Simulation summary

* amorphous multicomponent oxide with In, Ga and Zn cations in a mole ratio of 3:1:2, O atom (bonded to 4 In; 3.05 Å from the defect) at interstitial H (charge -1; as H on metal; nearest metals Zn at 1.7 Å, In at 1.9 Å, Ga at 2.4 Å, Zn at 3.2 Å and In at 3.3 Å): LAK on r2SCAN geometries (remark: such values missed their lab check; a learned potential made the glass; usually not the lowest form at this charge) ¹⁷O QCC (C_Q) 2.26 MHz
* polar orthorhombic (Pca21) ZrO2 with Ge on 9.38% of the cation sites, stress-free, one quasi-random Zr29Ge3O64 cell, single domain, axis 1 the long one and 3 along the polarization as counted from fluorite: LDA (remark: not checked against measurements) d33,f of a substrate-clamped film along the c axis -5.51 pm/V
* single Ni-for-Pd substitution in the uppermost atomic plane of Pd(100): rev-vdW-DF2 (remark: this method missed its lab check on pure metals; magnetic, but relaxed without spin; reference state: magnetic, but relaxed without spin) segregation energy relative to the equivalent site 3.9 Å below the surface (negative if this site is favored) 0.19 eV
* interstitial N at the Σ3 (112)[1-10] symmetric tilt grain boundary in L12 Al3Sc, 1 solute atom per 1.64 nm²: GGA-PBEsol (remark: not checked against measurements) minimum segregation energy over all sites, referenced to an interstitial site in bulk Al3Sc (negative = attractive) -0.88 eV
* InGaZnO4 (amorphous, quench rate = 270 K/ps), Zn atom (bonded to 4 O at 1.89 to 2.11 Å) (the highest in coupling of 3 such), sample 8, generated by quenching, no defect introduced: r2SCAN with semicore states (remark: such values missed their lab check; a learned potential made the glass) ⁶⁷Zn NMR quadrupolar coupling parameter C_Q 33.9 MHz
* an adlayer of NH2 on Si-terminated MnP-type RhSi(011) (axes b < a < c), 1.58 nm² cell: optB88-vdW//rev-vdW-DF2 (remark: not checked against measurements; the surface itself rearranges; at best metastable in rev-vdW-DF2; may be far too high, as forms that rebuild the surface were set aside) integral formation energy per adsorbate at 15.2 nm⁻², NH3(g)/H2(g) references -0.02 eV
* methylated a-SiO2 (SiOCH model) with 2.8 Si-CH3 and 1.4 OH per nm², reaction O-H* + MoCl5 → O-MoCl4* + HCl at a full inhibitor layer of butylphosphonic acid (bound by BuPO3H2 + OH* → PC4H10O3* + H2O; 0.7 per nm²), 1.45 nm² supercell, gas pressure 10 Pa: transition-state theory on rev-vdW-DF2//r2SCAN+rVV10 (remark: not checked against measurements; one patch of a glass that a learned potential made; the slab may have a lower form; with estimated vibrations) lg(k/s⁻¹) for the reaction starting from the adsorbed state, 400 °C -8.5
* gas-phase dissociative electron attachment e⁻ + WCl5(SMe) → WCl5 + SMe⁻: PBE0-D3(BJ)//ωB97X-D3(BJ) (remark: not checked against measurements) thermochemical threshold at 0 K -0.24 eV
* freestanding Hf0.5Zr0.5O2 membrane with (001) faces and 8 cation layers, derived from the polar oIII polymorph (Pca2_1), 1 × (F⁻ adsorbate on the positive side, substitutional F at an O site on the negative side) per 26 Å² cell, Hf and Zr occupying alternate planes, polar along c: r2SCAN+rVV10 (remark: not checked against measurements) average net cation charge from Bader analysis in cation layer 7, counted from the face with positive bound charge 2.67 e, average net cation charge from Bader analysis in cation layer 8, counted from the face with positive bound charge 2.64 e
* reaction Ru(Me-amd)2(CO)2* → Ru(CH3NC(CH3)NCH2)(Me-amd)(CO)2* + H* on Ru(10-11), Me-amd: N,N'-dimethylacetamidinate: harmonic transition-state theory on r2SCAN+rVV10//rev-vdW-DF2 (remark: the same calculation in rev-vdW-DF2 missed its lab check on barriers) log10 k_fwd (s⁻¹) at 200 °C 9.8, log10 k_fwd (s⁻¹) at 300 °C 10.2, log10 k_fwd (s⁻¹) at 400 °C 10.4, log10 of the reverse rate constant in s⁻¹ at 300 °C, per site at unit coverages 3.8, log10 γ at 300 °C, γ = reaction probability per gas-surface collision 0.0
* dissociation of adsorbed RuCl2 into RuCl* and Cl* on Al-terminated RuAl(100): rev-vdW-DF2 (remark: this method missed its lab check) reaction barrier measured from the adsorbed reactant 0.31 eV
* the reaction SiClF2* → SiClF* + F* on Si-terminated tetragonal MoSi2(112): harmonic transition-state theory on RPBE//rev-vdW-DF2 (remark: the saddle has no imaginary mode on a rigid slab) log10 k_fwd (s⁻¹) at 200 °C 5.2, log10 k_fwd (s⁻¹) at 300 °C 6.4, log10 k_fwd (s⁻¹) at 400 °C 7.2, log10 of the reverse rate constant in s⁻¹ at 300 °C, per site at unit coverages 7.2
* Si(001)-2×1 with adsorbed H on all spectator sites, band of the umbrella of SiH3 bonded to Si (one mode per cell) at the reacting site after the step Si2H6(g) → Si2H5* + H* (at the two atoms of one dimer (bare Si and bare Ge)), cell area 2.4 nm²: GGA-PBEsol (remark: not checked against measurements; the product may have lower forms) infrared intensity per cell for polarization perpendicular to the surface 3.4 km/mol
* monoclinic HfO2(010) between Pt(111) electrodes, Hf atom (bonded to 6 O at 2.04 to 2.36 Å and 1 Pt at 2.73 Å; 2.5 Å into the monoclinic HfO2(010) from the electrode's outer plane) in a stack: LAK ΔSCF on r2SCAN geometries (remark: atoms' shifts narrowly missed their lab check; one small model of the interface; the shift's zero is unsure by a few tenths of an eV; the frozen core made Hf's shifts 21% too large in test molecules) Hf 4f BE shift (reference: mean peak position in monoclinic HfO2(010), 3–5.5 Å from the metal) -0.37 eV
* interstitial H near the interfaces of SiO2 on 4H-SiC(0001) and (000-1), 1.2 Å into the amorphous SiO2 from interface 1, the Si face, (0001), of 4H-SiC against SiO2, bonded to 1 C at charge +2, bonded to 1 Si at charge -1: r²SCAN (remark: one site in one model; includes a wider rearrangement of the stack; the same calculation in HSE06 missed its lab check) U_eff (q = +1) 1.84 eV, U_eff (q = 0) 1.15 eV
* single Cu adatom at an Sn-substituted B-type step of Cu(111), with every second edge atom replaced by Sn: transition-state theory on PBEsol with r2SCAN+rVV10's prefactor (remark: the same calculation in r2SCAN+rVV10 missed its lab check on barriers; the adatom is metastable, as it's lower once it enters or rearranges the surface; the added element's arrangement is assumed) hopping rate per path for step descent at 25 °C 36 s⁻¹, hopping rate per path for step descent at 100 °C 5600 s⁻¹, hopping rate per path for step descent at 250 °C 1.7e+06 s⁻¹, hopping rate per path for step descent at 400 °C 4.2e+07 s⁻¹
* gaseous Fe(acnac)3, acnac: 4-methylamino-3-penten-2-onato: ωB97M(2)//PBE0-D3(BJ) (remark: a ground state's spin is unsure) energy of the sextet relative to the doublet 76.1 kJ/mol, energy of the quartet relative to the doublet 86.8 kJ/mol
* surface-bound SiH3 on the mixed Si/Ti-terminated (0001) plane of Ti5Si3, surface cell area 1.44 nm²: RPBE//rev-vdW-DF2 (remark: not checked against measurements; the surface itself rearranges; its magnetic state may differ from rev-vdW-DF2's) integral formation energy per adsorbate at 6.9 nm⁻², SiH4(g)/H2(g) references -0.18 eV, integral formation energy per adsorbate at 8.3 nm⁻², SiH4(g)/H2(g) references 0.11 eV
* dissociation of adsorbed Al(CH3)2Br into Al(CH3)2* and Br* on Al-terminated Al3Ti(110): RPBE//rev-vdW-DF2 (remark: this method puts whole depositions too far uphill; an adsorbate has partly split) ΔE_r (each adsorbed species calculated separately) -0.16 eV
* aqueous [CeF3(H2O)3], distorted octahedral, doublet: ωB97M-V/SMD//B3LYP-D4 with no outer waters IAO partial charge of Ce 1.45 e, average IAO charge per F ligand -0.62 e, average H2O ligand charge (IAO) 0.13 e, intrinsic atomic orbital (IAO) charge of the most positive hydrogen 0.426 e, Ce spin population 1.01
* non-crystalline Ga-Zn oxide of metal composition Ga:Zn = 1:1, O atom (neighbours Ga at 1.85 Å (which has 4 O), Ga at 1.94 Å (5 O), Ga at 2.01 Å (5 O)), sample 2, generated by quenching, no defect introduced: LAK ΔSCF on r2SCAN geometries (remark: not checked against measurements; a learned potential made the glass) O 1s core-level shift (CLS) from the mean O binding energy in the pristine film -0.01 eV
* bare GaN (10-10) substrate, surface Ga atom (bonded to 3 N, and to In of the adsorbate; 0.1 Å above the adsorbate-free surface's top heavy atom) beside reacted InMe3 (split into CH3In (on Ga and N), CH3 (on N) and CH3 (on Ga)), at a coverage of 1.01/nm²: r2SCAN ΔSCF on r2SCAN+rVV10 geometries (remark: its lab check passed, but had no case like this; its calibration, in a metal, may not carry over; other products may be lower) Ga 2p3/2 XPS peak position on a binding-energy scale zeroed at the adsorbate-free surface's vacuum level and calibrated with one measured line 1121.80 eV
* the gas-phase ion-pair formation e⁻ + W(CO)5(NCMe) → W(CO)4(NCMe)⁻ + CO⁺ + e⁻, NCMe: acetonitrile: ωB97M-V//ωB97X-D3(BJ) (remark: not checked against measurements) thermochemical threshold at 0 K 14.82 eV
* zirconium–indium neutral-atom pair in isolation, zero of energy at infinitely separated atoms, lowest electronic state obtained: scalar-relativistic MP2 (remark: not checked against measurements) interaction energy at a separation of 0.3 Å 11479.5 eV, interaction energy at a separation of 0.35 Å 7896.8 eV, interaction energy at a separation of 1.1 Å 147.9 eV, interaction energy at a separation of 1.2 Å 99.33 eV, interaction energy at a separation of 1.3 Å 67.45 eV, interaction energy at a separation of 1.4 Å 46.07 eV